Computed values

Calculations on B2 CoFe (Pm-3m, No. 221) with GGA-PBEsol (remark: doubtful: it includes the strain energy of another functional's geometry) yield a formation energy of 0.0 eV per atom. Calculations on a (001) film of ScN (about 14 Å thick, with Ti for the outermost Sc) with GGA-PBEsol yield a net magnetic moment of 0.0 μB per atom. With Stillinger-Weber (force field), we obtain for ZnHgCd₂Te₄ (C2, No. 5) an energy of mixing from ZnCdTe2 and HgCdTe2 in the I-42d structure of 1.910 meV/atom. Calculations on a Mg₂ZnPd(110) slab (Fm-3m, No. 225) (4.6 Å thick layer) with GGA-PBE yield a work function of 3.7 eV.